Crystal & Symmetry & Method & Energy of formation [eV per atom] \\
\hline
lanthanum tantalate (LaTaO$_4$) & P-4m2, #115 & PBE & -2.9 \\
BeZnTe$_2$ & P3m1, #156 & PBEsol & -0.3 \\